With PET-OMAD-S (machine-learned potential), we obtain for monoclinic ordered Hf<sub>0.5</sub>Zr<sub>0.5</sub>S<sub>2</sub> in C2/m (remark: doubtful: it includes the strain energy of another functional's geometry) an enthalpy of formation of -1.60 eV atom⁻¹.
Calculations on the (10-10) surface of Ti3Ta3Ru4Cu2 in P-3m1 (3.8 Å film) with r2SCAN meta-GGA yield a density of states within about 0.2 eV of the Fermi energy of 0.856 states/eV per atom.
With r2SCAN meta-GGA, we obtain for a Cu<sub>Au</sub> center (next to 9 Au and 3 Sn) in zeta′-SnAu<sub>5</sub> (20% Cu) a density of states within about 0.4 eV of the Fermi energy of 0.258 states/eV per atom.
With DFT (PBEsol), we obtain for the (111) surface of L12 Zn<sub>3</sub>Nb (9.1 Å film) a workfunction of 4.28 eV.